First-principles data

binary-encounter-Bethe (BEB) theory on G0W0 levels//ωB97X-D3(BJ) run on gaseous SiMeF2, name: difluoro(methyl)silicon (remark: not checked against measurements) finished: electron ionization (EI) cross-section peak energy = 90 eV
binary-encounter-Bethe (BEB) theory on G0W0 levels//ωB97X-D3(BJ) run on gaseous Si(NEt2)(OMe)2, name: (diethylamido)dimethoxosilicon (remark: not checked against measurements) finished: electron ionization (EI) cross-section peak energy = 76 eV
binary-encounter-Bethe (BEB) theory on G0W0 levels//ωB97X-D3(BJ) run on gaseous CFBr2I, name: dibromofluoroiodomethane (remark: not checked against measurements) finished: electron ionization (EI) cross-section peak energy = 66 eV
binary-encounter-Bethe (BEB) theory on G0W0 levels//ωB97X-D3(BJ) run on gaseous ZnH(OEt), name: ethoxohydridozinc (remark: not checked against measurements) finished: electron ionization (EI) cross-section peak energy = 86 eV
binary-encounter-Bethe (BEB) theory on G0W0 levels//ωB97X-D3(BJ) run on gaseous SiH3(CH2Ph), name: (benzyl)silane (remark: not checked against measurements) finished: electron ionization (EI) cross-section peak energy = 69 eV
binary-encounter-Bethe (BEB) theory on G0W0 levels//ωB97X-D3(BJ) run on gaseous GeHEt2, name: diethylhydridogermanium (remark: not checked against measurements) finished: electron ionization (EI) cross-section peak energy = 66 eV
binary-encounter-Bethe (BEB) theory on G0W0 levels//ωB97X-D3(BJ) run on gaseous AlMe2(CH2Ph), name: (benzyl)dimethylaluminium (remark: not checked against measurements) finished: electron ionization (EI) cross-section peak energy = 68 eV